At the ωB97M-V/SMD//B3LYP-D4 level, F⁻ attack on a Ge(SiH3)3-OH cluster representing SiGe with Ge–O bond rupture in aqueous medium (3 further explicit waters, etchant at 1 mol/L, associative path) (remark: this method missed its lab check; in ωB97M-V/SMD it lies below a neighboring minimum, so is no barrier from that side) shows a relative free energy of the second transition structure (H transfer) at 25 °C, with the sum of the isolated reactants set to zero of 67.1 kJ mol⁻¹ and a TS3 free energy vs. free reactants (H transfer with Ge-O bond rupture, 25 °C) of 78.6 kJ mol⁻¹.

According to r2SCAN+rVV10//rev-vdW-DF2, the reaction Ir(acac)3* → Ir(acac)2* + acac* on Ir(111) precovered with 3.7 CO per nm² (1.61 nm² cell, acac: acetylacetonate) (remark: the same calculation in rev-vdW-DF2 missed its lab check on clean surfaces' barriers; any barrier to entering the layer is left out; DFT didn't follow the whole path) has a transition-state level on the energy profile, with the gas-phase reactant as zero of -1.05 eV.

According to RPBE at r2SCAN's lattice, the N_As–Se_As center in cubic GaAs (charge +1, Cs symmetry, local vibrational mode: the highest of 3) has an ω_harm (64-site cell, 1 k-point) of 463 cm⁻¹.

At the DD-RSH-CAM level, As_N in Al7BN8 (space group Cm) (an ordered alloy, on the 2a site with 1 B + 3 Al neighbours at a mean 1.83 Å) (remark: this charge state isn't settled) shows a nearest-neighbour distance d_NN of As (neighbour: B), charge -2 of 2.02 Å and an off-centre displacement of the As atom at charge -2 of 0.05 Å.

At the HSE06 level, B on Si's site with added H near the interface of nitrided SiO2 on 4H-SiC(11-20) (1.9 Å into the 4H-SiC from interface 1) (remark: one site in one model; one charge is only metastable; its depth differs with its charge; this method missed its lab check) shows a (0/-2) charge transition level above the VBM of 4H-SiC of 3.68 eV and a (-1/-2) charge transition level above the VBM of 4H-SiC of 3.67 eV.

According to HSE06, Hg_Al in sapphire (Al2O3) (net spin 0 μB at charge -1 and 1 μB at charge -2) (remark: such energies were too low in their lab check) has a vertical defect-to-conduction-band transition energy, initial charge -2 of 2.15 eV and a vertical emission energy for radiative capture of a hole by the defect in charge state -2 of 5.97 eV.

According to RPBE//rev-vdW-DF2, the reaction CO* → C* + O* on Mo(110) precovered with 2.3 acac per nm² (1.75 nm² cell, acac: acetylacetonate) (remark: the layer has a lower arrangement that the search missed; the clean surface's cell may differ in width) has a ΔE_a,app (covered − clean), with gas-phase reference states of 0.09 eV.

According to r2SCAN, an O atom (bonded to 1 In and 2 Ga; 2.63 Å from the defect) at interstitial H (charge -1; as a hydroxyl; nearest metals Zn at 2.3 Å, Zn at 2.5 Å, Ga at 2.6 Å, Ga at 2.6 Å and Zn at 2.7 Å) in amorphous In-Ga-Zn oxide (In:Ga:Zn = 1:3:6) (remark: such values missed their lab check; a learned potential made the glass; it may ionize in a larger cell; metals trap two of the electrons, and in HSE06 such forms are almost never as stable as charge +1) has a ¹⁷O quadrupole coupling C_Q (eQV_zz/h) of 5.10 MHz and a quadrupole asymmetry parameter η of 0.36.

At the HSE06 level, Ir_Ti in tetragonal SrTiO3 (space group I4/mcm) (charge 0, spin 1/2, about C1 symmetry, nucleus: O with 1 Ir at 1.96 Å, 1 Ti at 1.99 Å and 2 Sr at 2.67 Å, 1.96 Å from the atom with the most spin) (remark: some of the distortion may be the host's own) shows a principal component of A(¹⁷O) with the smallest absolute value of 7.12 MHz, a ¹⁷O A-tensor eigenvalue of intermediate magnitude of 8.94 MHz, a ¹⁷O HFC principal value A_ii (greatest in magnitude) of -32.9 MHz and a core correction A_1c to the ¹⁷O Fermi-contact hyperfine coupling of 10.6 MHz.

According to PBEsol on r2SCAN geometries, Ti diffusion by exchange with a vacancy in OsAl (space group Pm-3m) (on Al's site, paired with a vacancy of Al) (remark: the same calculation in r2SCAN missed its lab check) has a Q at fixed vacancy concentration of 4.39 eV.

According to HISS, O vacancy with added N near the amorphous La2O3/amorphous SiO2 interface (0.5 Å into the amorphous La2O3 from interface 1) (remark: one site in one model; the same calculation in HSE06 missed its lab check) has a thermodynamic transition level ε(+1/-1) relative to the valence band maximum of amorphous La2O3 of 2.48 eV.

At the harmonic transition-state theory on RPBE//rev-vdW-DF2 level, the reaction Rh(EtCp)* → Rh(cyclo[C(CHCH3)CHCHCHCH])* + H* on Rh(100) (remark: an adsorbate's ring lies on the surface, and has nearly left its metal) shows a log10 of the reverse rate constant in s⁻¹ at 300 °C, per site at unit coverages of 5.5.

According to r2SCAN, Ti segregated at the Σ5 (310)[001] symmetric tilt grain boundary in fcc Al (one solute atom per 1.01 nm²) (remark: only its sign was checked against measurements; may depend on the cell's size) has a solute-induced change in the work of separation per solute atom in the Rice-Wang model, lowest-energy site on either fracture surface (negative = embrittling) of 0.09 eV and a change in the Griffith work of interfacial separation due to the solute (most stable site on either fracture surface) of 0.01 J m⁻².

At the r2SCAN ΔSCF level, amorphous In-Ga-Zn-O (In:Ga:Zn = 3:2:1) (defect-free, quenched sample 4) (remark: such values missed their lab check; a learned potential made the glass) shows a shift of the mean ΔBE (O 1s − In 3d) from its value in crystalline In2O3 of 0.11 eV, a change in the mean core-level separation E_b(O 1s) − E_b(Ga 2p) compared with the β-Ga2O3 crystal of -0.41 eV and a shift of the mean ΔBE (O 1s − Zn 2p) from its value in crystalline ZnO of -0.38 eV.

At the HSE06-D3//r2SCAN+rVV10 level, Hf(NMe2)4 adsorbed on Ge(110), with one H on each top Ge atom (coverage 0.74 per nm², intact) (remark: not checked against measurements) shows an E_slab+ads − E_slab − E_ads,free of -0.73 eV.

According to HSE06 at r2SCAN's lattice, the B_C–Sn_C center in cubic diamond (C) (charge +1, C3v symmetry, atom: the defect's B, with 3 C and 1 Sn as neighbours) has a highest single-atom vibrational wavenumber with all other atoms frozen of 1001 cm⁻¹.

At the r2SCAN level, Zn diffusion along the coincidence interface of Cu(111) with C-terminated 3C-SiC(-1-1-1) (matched at 13:9 surface cells, rotated by 13.9°, SiC strained by -1.4% and -1.4%) (remark: this method missed its lab check; an idealized interface) shows a segregation energy relative to the most stable site in bulk Cu (negative = favourable) of -0.07 eV.

According to RPBE on r2SCAN geometries, Bi on Ta's site in amorphous Ta75Si25 (mean over sites) (remark: not checked against measurements; a learned potential made the glass) has a formation energy of the substitutional atom, bulk Bi and Ta references of 2.70 eV.

At the HSE06 + transition-state theory with a kT/h prefactor level, a Si dangling bond (backed by three O) near the interface of SiO2 on Si0.75Ge0.25(001) strained to Si (3.6 Å into the amorphous SiO2 from interface 2, total charge 0, reaction: Si-H + NH3 → Si-NH2 + H2) (remark: one path at one site in one model; an end point may not be fully relaxed; the reactants have a lower arrangement; not checked against measurements) shows a lg(k_f/s⁻¹), ZPE-corrected, at 125 °C of -2.6 and a lg(k_f/s⁻¹), ZPE-corrected, at 400 °C of 4.0.

According to HSE06 (partly with r2SCAN force constants) + T-matrix and Boltzmann transport, interstitial Al in zinc-blende InAs (space group F-43m) (charge +3, no free-carrier scattering, 1e20 defects/cm³) (remark: the same calculation in r2SCAN missed its lab check on dopants that give free carriers; the defect's scattering is probably a little low) has a phonon thermal conductivity degradation (T = 300 K) of 45 % and a 300 K thermal resistivity rise due to defects of 31 m K/kW.

At the r2SCAN level, a Ga atom (bonded to 4 O; 3.40 Å from the defect) at an O vacancy holding one H (charge -1; as H on metal; the missing O was bonded to 2 Ga and 1 Zn; nearest metals Zn at 1.8 Å, Ga at 1.9 Å, Ga at 2.1 Å, Zn at 2.7 Å and Ga at 3.4 Å) in amorphous Ga-Zn-O with Ga:Zn = 1:2 (remark: such values missed their lab check; a learned potential made the glass; metals trap two of the electrons, and in HSE06 such forms are almost never as stable as charge +1) shows a ⁷¹Ga quadrupole coupling C_Q (eQV_zz/h) of -11.8 MHz and a quadrupole asymmetry parameter η of 0.80.

At the HSE06 level, vacant O site near the boundary between non-crystalline Y2O3 and non-crystalline SiO2 (1.3 Å into the amorphous Y2O3 from interface 1, at a site bonded to 4 Y) (remark: one site in one model; not converged with the cell's size; a lower structure may be missing; this method missed its lab check; includes rebonding) shows a vertical defect level above the valence band edge of amorphous Y2O3, charge state +2 to +1 of 4.98 eV, a relaxation energy after the vertical transition from charge +2 to +1 of 1.25 eV, a vertical defect level above the valence band edge of amorphous Y2O3, charge state +1 to +2 of 2.16 eV, a relaxation energy after the vertical transition from charge +1 to +2 of 1.57 eV and a mass-weighted structural difference between the equilibrium geometries in charge states +2 and +1 of 5.3 amu^½ Å.

At the r2SCAN level, an In atom (bonded to 5 O; 3.41 Å from the defect) at an O vacancy holding one H (charge -1; as H on metal; the missing O was bonded to 1 In, 2 Ga and 1 Zn; nearest metals Ga at 1.5 Å, Zn at 1.7 Å, In at 2.4 Å, Ga at 2.5 Å and Ga at 2.9 Å) in a-InGaZnO4 (remark: such values missed their lab check, which had only other elements; a learned potential made the glass; it may ionize in a larger cell; metals trap two of the electrons, and in HSE06 such forms are almost never as stable as charge +1) shows a ¹¹⁵In nuclear quadrupole coupling constant (C_Q) of 274 MHz and a quadrupole asymmetry parameter η of 0.52.

At the RPBE//r2SCAN+rVV10 level, initially clean m-WO3(001) with substitutional S_O at an areal density of 2.8 nm⁻² (1.08 nm² cell) shows a ΔV_vac relative to the unmodified surface, referenced to the bulk-like potential in the slab interior of -0.54 eV.